Calculated properties

Formula & Symmetry & System & Functional & Remark & Result \\
\hline
TiN(111) surface & Fm$\bar{3}$m, No. 225 & step-cut slab, t = 17.1 Å, 2D cell parameters 5.98 Å, 5.98 Å and 60°, on one side, N at 0.90 Å inward of the atom nearest the vacuum & r²SCAN & r2SCAN probably overstates the clean faces' magnetism & Bader partial charge Q$_B$ (min. of 2 distinct values) -1.60 e; Bader charge (higher of 2 distinct values) -1.59 e; nearest-neighbor N–Ti distance (smaller of 2 distinct values) 1.859 Å; d$_{min}$(N–Ti), higher of 2 distinct values 1.861 Å \\
Si & Fd-3m & (211) surface, 18.9 Å slab, a cut that shares one atomic plane's atoms between the two sides, reconstructed in a cell of 3.85 × 18.84 Å, for the Si atom 1.45 Å below the outermost atom & r²SCAN & may depend on the slab's thickness; the slab may have begun to change phase, so it may depend on the thickness & Bader effective charge Q -0.06 e; shortest Si-Si interatomic distance 2.344 Å; magnetic moment on the atom 0.26 μB \\
TaAl$_3$(110) surface & I4/mmm, No. 139 & D022 structure, 16.3 Å slab, with a stepped cut in a cell of 5.42 × 8.50 Å, for the outermost Al atom & r²SCAN & - & Bader effective charge Q 0.20 e; shortest Al-Al interatomic distance 2.616 Å \\
SrTiO$_3$(111) surface & Pm$\bar{3}$m, No. 221 & cubic perovskite structure, 15.8 Å slab, with a stepped cut in a cell of 5.52 × 9.57 Å, for the outermost O atom & r²SCAN & in r2SCAN the structure is unstable, or nearly so, even before it's strained; may depend on the slab's thickness & Bader effective charge Q -1.16 e; d$_{min}$(O-Ti) 1.716 Å \\
BeSe & F-43m & (111) surface, 20.9 Å slab, with a stepped cut in a cell of 7.31 × 7.31 Å at 60°, on one of the slab's two faces, for the Be atom 1.04 Å below the outermost atom & r²SCAN & may depend on the slab's thickness & Bader effective charge Q 1.63 e; d$_{min}$(Be-Se) 2.183 Å \\
NiSi(100) surface & Pnma, No. 62 & MnP-type structure, axes b < a < c, 15.3 Å slab, with a stepped cut in a cell of 6.49 × 6.49 Å at 118°, on one of the slab's two faces, for the Si atom 0.35 Å below the outermost atom & r²SCAN & may depend on the slab's thickness & Bader effective charge Q 0.37 e; d$_{min}$(Si-Ni) 2.243 Å \\
AlAs & F-43m & (111) surface, 19.7 Å slab, with a stepped cut in a cell of 8.03 × 8.03 Å at 60°, on one of the slab's two faces, for the Al atom 2.45 Å below the outermost atom & r²SCAN & may depend on the slab's thickness & Bader effective charge Q 2.00 e; d$_{min}$(Al-As) 2.452 Å \\